Calculated properties

formula & case & theory & remark & infrared band strength per cell for out-of-plane polarisation [km/mol] \\
\hline
clean Si(111)-2 × 2 bearing adatoms & band of the wag of AsH2 bonded to Si (one mode per cell) at the reacting site after the step AsH3(g) → AsH2* + H* (at an adatom and the nearest rest atom (bare Si and bare Si)), lateral cell size 1.5 nm² & GGA-PBEsol & not checked against measurements; the product may have lower forms & 8.0 \\
low-cristobalite SiO$_{2}$(101) (single-silanol coverage: 4.9 nm⁻²) & band of the Si-O stretch of O bonded to Hf and Si (mixed with the bend of OH bonded to Hf and Si; Hf-O stretch of O bonded to Hf and Si; one mode per cell) at the reacting site before the step O-HfCl(OH)2* + H2O → O-Hf(OH)3* + HCl (earlier: HfCl4 binds at O-H and loses Cl as HCl, then H2O replaces the grafted group's Cl with OH, releasing HCl (twice)), lateral cell size 1.6 nm² & GGA-PBEsol & not checked against measurements & 380 \\